At the r2SCAN level, Ca2Tb3GaSi2 (Cmcm) shows a D_calc of 5.42 g/cm³, a ΔE vs. competing phases of 72 meV atom⁻¹ and an electronic DOS g(EF) of 0.21 per eV per atom. According to r2SCAN, skutterudite CeFe4As12 (spin-restricted) has a D_calc of 7.44 g/cm³ and a cohesive energy of 3.69 eV/atom.